- ZrNbMoS5 (Cm): r2SCAN+rVV10 ρ 4.89 g/cm^3, E_hull (compound itself excluded from the hull) 10 meV atom⁻¹, crystal binding energy relative to isolated atoms 5.65 eV atom⁻¹
- ScP3N6 (P-1), NM calculation: r2SCAN+rVV10 ρ 3.44 g/cm^3, crystal binding energy relative to isolated atoms 5.29 eV atom⁻¹